DFT results

crystal, space group, method, remark, ΔHf [eV atom⁻¹], lab value
orthorhombic ordered CdS0.25Se0.5Te0.25, Pmm2, DFT-LDA, doubtful: it includes the strain energy of another functional's geometry, -0.38, -
CoAs, P63/mmc, r²SCAN, -, -0.20, CoAs (Pnma): formation enthalpy -40.6 kJ/mol (298.15 K)
monoclinic CuGaBr4, C2/m, PBE+D3(BJ), -, -0.73, -
ScTaO4, P21/c, GGA-PBEsol, doubtful: it includes the strain energy of another functional's geometry, -3.36, -
monoclinic Li5TaSe5, C2/m, GGA-PBE, -, -1.00, -
rhombohedral Ta2Si3C5, R3m, GGA-PBEsol, -, -0.04, -
cubic ordered In0.5Ga0.5, Pm-3m, RPBE, -, 0.04, -
orthorhombic ordered Zr0.75Hf0.25O2, Pmm2, MACE-MPA-0 (machine-learned potential), -, -3.54, -